the HfSi(210) surface reaction SiH3OCH3* → SiH2OCH3* + H* (Si-terminated slab, cell edges b < c < a) was studied in harmonic transition-state theory on r2SCAN+rVV10//rev-vdW-DF2 (remark: the same calculation in rev-vdW-DF2 missed its lab check on barriers), where its log10 k_fwd (s⁻¹) at 200 °C equals 12.0, its log10 k_fwd (s⁻¹) at 300 °C equals 12.2, its log10 k_fwd (s⁻¹) at 400 °C equals 12.4, its common logarithm of the rate constant of the back reaction in s⁻¹ per site, at 300 °C and unit coverages equals 11.6 and its log10 of the reaction probability per incident gas molecule at 300 °C equals 0.0.